First-principles data

Within PET-OMAD-S (machine-learned potential), Ag7Cu3 (No. 99) is found to have a ΔEf of 0.05 eV atom⁻¹.

A neutral Se vacancy in 2H-NbSe2 (P63/mmc) (24-atom cell, Se-rich) was studied in rev-vdW-DF2, where its formation energy equals 2.39 eV.

Within r²SCAN, a V_Te^0 center (next to 3 Hf) in a sheet of Hf2TiTe6 (27-atom cell, from the pure elements) is found to have a formation energy of 2.71 eV.

Within LDA, a neutral Ir vacancy (next to 12 Ir) in Ir7Pt (Fm-3m) (32-atom cell, Ir-rich) is found to have a formation energy of 2.14 eV.

A V_Sn^0 center in Hf6RhSn2 (No. 189) (27-atom cell) was studied in HISS, where its DOS within ~0.4 eV of EF equals 0.575 states/eV per atom.

ScZnRhO4 (No. 74) was studied in HSE06, where its theoretical largest spacing between adjacent energy levels near the Fermi level equals 2.641 eV and its theoretical highest occupied to lowest unoccupied eigenvalue gap equals 2.641 eV.

Within GGA-PBEsol, a (110) film of YAu2In (about 7 Å thick) is found to have an E_vac − EF of 3.90 eV.

Within HSE06, a (100)-oriented CaZrP surface (No. 129) (14.4 Å film) is found to have an E_vac − EF of 3.45 eV.